Simulation summary

Within r²SCAN-D4/SMD//B3LYP-D4 with no outer waters, the aqueous conversion of [As(C2O4)(OH)2]⁻ (seesaw, singlet, ligand bound by 2 carboxyl O) to [AsO(C2O4)]⁻ (trigonal pyramidal, singlet, ligand bound by 2 carboxyl O) (balanced by liquid water; ligand, in any protonation state: oxalate) (remark: not checked against measurements) is found to have a standard free energy change ΔG° at 25 °C of 11.8 kJ/mol.
the aqueous conversion of [Ge(H3SiO4)2(OH)4]²⁻ (octahedral, singlet, ligand bound by 2 O, protonated at O ×6) to [Ge(H2SiO4)2(OH)2]²⁻ (trigonal bipyramidal, singlet, ligand bound by 3 O, protonated at O ×4) (balanced by liquid water; ligand, in any protonation state: silicate) was studied in LC-ωPBE-D3(BJ)/SMD//B3LYP-D4 with no outer waters (remark: not checked against measurements), where its standard free energy change ΔG° at 25 °C equals 0.6 kJ/mol.
the aqueous conversion of [Mn(C2H3O2)(OH)(H2O)4] (distorted octahedral, sextet, ligand bound by 1 carboxyl O) to [Mn(C2H3O2)(OH)(H2O)2] (trigonal bipyramidal, sextet, ligand bound by 2 carboxyl O) (balanced by liquid water; ligand, in any protonation state: acetate) was studied in r²SCAN-D4/SMD//B3LYP-D4 with no outer waters (remark: not checked against measurements), where its standard free energy change ΔG° at 25 °C equals -3.7 kJ/mol.
the aqueous conversion of [La(C6H4O2)2(H2O)5]⁻ (distorted capped square antiprismatic, singlet, ligand bound by 4 phenolic O) to [La(C6H4O2)2(H2O)3]⁻ (capped octahedral, singlet, ligand bound by 4 phenolic O) (balanced by liquid water; ligand, in any protonation state: catecholate) was studied in ωB97M-V/SMD//B3LYP-D4 with no outer waters (remark: not checked against measurements), where its standard free energy change ΔG° at 25 °C equals -4.5 kJ/mol.
Within ωB97M-V/SMD//B3LYP-D4 with no outer waters, the aqueous conversion of [Sc(H3SiO4)(OH)(H2O)4]⁺ (octahedral, singlet, ligand bound by 1 O, protonated at O ×3) to [Sc(H3SiO4)(OH)(H2O)5]⁺ (pentagonal bipyramidal, singlet, ligand bound by 1 O, protonated at O ×3) (balanced by liquid water; ligand, in any protonation state: silicate) (remark: not checked against measurements; a structure keeps a stray imaginary mode) is found to have a standard free energy change ΔG° at 25 °C of 16.4 kJ/mol.
Within ωB97M-V/SMD//B3LYP-D4 with no outer waters, the aqueous conversion of [TaO(C3H2O4)(OH)3]²⁻ (distorted octahedral, singlet, ligand bound by 2 carboxyl O) to [TaO(C3H2O4)(OH)3(H2O)]²⁻ (octahedral, singlet, ligand bound by 1 carboxyl O) (balanced by liquid water; ligand, in any protonation state: malonate) (remark: not checked against measurements) is found to have a standard free energy change ΔG° at 25 °C of 29.6 kJ/mol.
the aqueous conversion of [Fe(C3H4N2)2(H2O)4]²⁺ (octahedral, quintet, ligand bound by 2 ring N, protonated at ring N ×2) to [Fe(C3H4N2)2(H2O)3]²⁺ (trigonal bipyramidal, quintet, ligand bound by 2 ring N, protonated at ring N ×2) (balanced by liquid water; ligand, in any protonation state: imidazole) was studied in LC-ωPBE-D3(BJ)/SMD//B3LYP-D4 with no outer waters (remark: not checked against measurements), where its standard free energy change ΔG° at 25 °C equals 4.2 kJ/mol.
the aqueous conversion of [Zr(C7H3NO4)(OH)2(H2O)2] (pentagonal bipyramidal, singlet, ligand bound by 2 carboxyl O and 1 ring N) to [Zr(C7H3NO4)(OH)2(H2O)3] (dodecahedral, singlet, ligand bound by 2 carboxyl O and 1 ring N) (balanced by liquid water; ligand, in any protonation state: dipicolinate) was studied in LC-ωPBE-D3(BJ)/SMD//B3LYP-D4 with no outer waters (remark: not checked against measurements), where its standard free energy change ΔG° at 25 °C equals 26.0 kJ/mol.
the aqueous conversion of [Ag(NO3)2(H2O)2]⁻ (tetrahedral, singlet, ligand bound by 2 O) to [Ag(NO3)2(H2O)]⁻ (square pyramidal, singlet, ligand bound by 4 O) (balanced by liquid water; ligand, in any protonation state: nitrate) was studied in ωB97M-V/SMD//B3LYP-D4 with 12 explicit outer waters and a learned potential's vibrations (remark: not checked against measurements; unsure by about 10 kJ/mol), where its standard free energy change ΔG° at 25 °C equals 6.0 kJ/mol.
Within ωB97M-V/SMD//B3LYP-D4 with no outer waters, the aqueous conversion of [In(CH2N5)2(OH)(H2O)3] (distorted octahedral, singlet, ligand bound by 2 ring N) to [In(CH2N5)(CH3N5)(OH)2(H2O)] (trigonal bipyramidal, singlet, ligand bound by 2 ring N, protonated at ring N) (balanced by liquid water; ligand, in any protonation state: 5-aminotetrazolate) (remark: not checked against measurements) is found to have a standard free energy change ΔG° at 25 °C of 4.1 kJ/mol.
the aqueous conversion of [Ba(C6H5O7)(OH)(H2O)6]²⁻ (distorted bicapped square antiprismatic, singlet, ligand bound by 1 alcohol OH and 2 carboxyl O, protonated at coordinated alcohol O) to [Ba(C6H5O7)(OH)(H2O)5]²⁻ (dodecahedral, singlet, ligand bound by 2 carboxyl O, protonated at alcohol O) (balanced by liquid water; ligand, in any protonation state: citrate) was studied in r²SCAN-D4/SMD//B3LYP-D4 with no outer waters (remark: not checked against measurements), where its standard free energy change ΔG° at 25 °C equals 12.0 kJ/mol.
the aqueous conversion of [CeF3(H2O)4] (distorted pentagonal bipyramidal, doublet) to [CeF3(H2O)3] (octahedral, doublet) (balanced with H2O(l)) was studied in LC-ωPBE-D3(BJ)/SMD//B3LYP-D4 with no outer waters (remark: not checked against measurements), where its standard free energy change ΔG° at 25 °C equals -10.4 kJ/mol.
Within ωB97M-V/SMD//B3LYP-D4 with 12 explicit outer waters and a learned potential's vibrations, the aqueous conversion of [NiCl4(H2O)2]⁻ (octahedral, doublet) to [NiCl4]⁻ (tetrahedral, quartet) (balanced with H2O(l)) (remark: not checked against measurements; unsure by about 10 kJ/mol) is found to have a standard free energy change ΔG° at 25 °C of 41.0 kJ/mol.
the aqueous conversion of [Sn(C2O4)2(H2O)2] (octahedral, singlet, ligand bound by 4 carboxyl O) to [Sn(C2HO4)(C2O4)(OH)(H2O)2] (octahedral, singlet, ligand bound by 3 carboxyl O, protonated at carboxyl O) (balanced by liquid water; ligand, in any protonation state: oxalate) was studied in ωB97M-V/SMD//B3LYP-D4 with 12 explicit outer waters and a learned potential's vibrations (remark: not checked against measurements; unsure by about 10 kJ/mol), where its standard free energy change ΔG° at 25 °C equals 15.0 kJ/mol.
Within PBE0-D3(BJ)/SMD//B3LYP-D4 with no outer waters, the aqueous conversion of [Ge(C2H5NO2)(OH)(H2O)]⁺ (trigonal pyramidal, singlet, ligand bound by 1 carboxyl O, protonated at amine N) to [Ge(C2H4NO2)(H2O)2]⁺ (seesaw, singlet, ligand bound by 1 amine N and 1 carboxyl O) (balanced by liquid water; ligand, in any protonation state: glycinate) (remark: not checked against measurements) is found to have a standard free energy change ΔG° at 25 °C of 7.0 kJ/mol.
Within PBE0-D3(BJ)/SMD//B3LYP-D4 with no outer waters, the aqueous conversion of [Ge(H3SiO4)2(OH)3]⁻ (trigonal bipyramidal, singlet, ligand bound by 2 O, protonated at O ×6) to [GeO(H3SiO4)2(OH)]⁻ (tetrahedral, singlet, ligand bound by 2 O, protonated at O ×6) (balanced by liquid water; ligand, in any protonation state: silicate) (remark: not checked against measurements) is found to have a standard free energy change ΔG° at 25 °C of 4.5 kJ/mol.